Simulation summary

B3LYP-D4/C-PCM with no outer waters run on aqueous [Ti(C₇H₄O₃)(OH)₂(H₂O)₂] complex, distorted octahedral, singlet, ligand bound by 1 carboxyl O and 1 phenolic O; ligand, in any protonation state: salicylate finished: largest harmonic wavenumber = 3834 cm^-1